First-principles data

Task: estimate the DFT-PBEsol result for VCo<sub>2</sub>Ge in Fm-3m.
Answer: net magnetization 0.71 μB/atom

Task: estimate the DFT (r2SCAN) result for Cu<sub>2</sub>CoAl<sub>3</sub> in P4/mmm.
Answer: net magnetization 0.12 μB/atom

Task: estimate the rev-vdW-DF2 result for VSnS<sub>2</sub>Se<sub>2</sub> in P-3m1.
Answer: net magnetization 0.17 μB/atom

Q: What does DFT-PBEsol give for Pt<sub>5</sub>Ni<sub>7</sub> in P2?
A: The net magnetization is 0.51 μB/atom.